Simulation summary

We ran r²SCAN+D3(BJ)-ATM on a (010) slab of GeInLa2 (space group #38) (9.2 Å slab) and found that its E_surf is 1.21 J m⁻².
We ran vdW-DF2 on the (11-20) surface of Cd4ZnSTe4 (space group R3m) (6.6 Å film) (remark: doubtful: it includes the strain energy of another functional's geometry) and found that its E_surf is 0.27 J m⁻².